First-principles data

behierite (tantalum borate), point defect V_O×, under oxygen-rich conditions / r²SCAN / defect formation energy 6.1 eV